Computed values

[GGA-PBEsol] In5CPN3 in Cm (remark: doubtful: the cell and its end members may not have kept one structure): excess enthalpy over a mechanical mixture of I4/m In5CN4 and I4/m In5CP4 = 84.65 meV atom⁻¹